crystal; space group; case; functional; remark; result
BaAlTe2F; P4/mmm; -; PET-MAD-S 1.6 (machine-learned potential); -; bulk modulus 52 GPa
TiPt2Al4; R-3m; -0.75% biaxial strain in the (11-20) plane; SevenNet-l3i5 (machine-learned potential); -; "strain energy 1.082 meV/atom; mean biaxial stress (tension positive) -1.459 GPa"
Ba5N4; Cmce; -; HSE06; -; calculated E_g 1.0 eV
Zr5Al2Ge3; R-3m; -; HSE06; -; average DOS within approximately ±0.2 eV of the Fermi level 0.347 states/eV per atom
NaSnSb; P6_3mc; -; LDA; -; formation energy -0.2 eV/atom
AgNiF4; P2_1/c; moments aligned in the same direction; r2SCAN; -; "average DOS within approximately ±0.4 eV of the Fermi level 0.316 states/eV per atom; spin polarization around the Fermi energy 60.45 %; maximum spin magnetic moment on a single atom 1.436 Bohr magnetons"
Sc2BC2; I4/mmm; +1.5% biaxial strain in the (001) plane, other dimensions held; WC; -; average DOS within approximately ±0.2 eV of the Fermi level 0.381 states/eV per atom
CrV2WN4; P-6m2; uniaxial strain ∥ [0001]: -3%; PBEsol; -; V/N 9 Å³/atom
Ag5Au2; C2/m; (100) in-plane biaxial strain of -1%; PET-OMAD-S (machine-learned potential); -; V/N 17 Å³/atom
TaPt4SSe9; P3m1; -; LDA; -; average DOS within approximately ±0.4 eV of the Fermi level 0.275 states/eV per atom
Ir2Sn; Pnma; -; PBEsol; -; V/N 16 Å³/atom
TiSnPtSe6; P3m1; -; LDA; doubtful: it includes the strain energy of another functional's geometry; formation energy -0.6 eV/atom